Compound, Symmetry, Method, Result
Sr3GaAs3 (strontium gallium arsenide), Cmce, r2SCAN+rVV10, "electrons per atom (filled shells, Ga 4s) 1.1; band centre from the valence band top (filled shells, Ga 4s) -7.10 eV; electrons per atom (filled shells, Ga 4p) 2.0; electrons per atom (filled shells, As 4s) 1.7; band centre from the valence band top (filled shells, As 4s) -9.80 eV; electrons per atom (filled shells, As 4p) 4.5"
In2Zr4CO, P-3m1, r2SCAN, volume 17.9 Å³/atom
Sr2Pt intermetallic, Pnnm, r2SCAN, resistivity times mean free path along worst axis 88.7 ×10⁻¹⁶ Ω m²
TlN2H6Cl, C2/c, r2SCAN+rVV10 shifted to the HSE06 gap, refractive index at 589 nm (at 15° from a) 1.85; refractive index at 589 nm (at 21° from c) 1.88; refractive index at 589 nm (along b) 1.89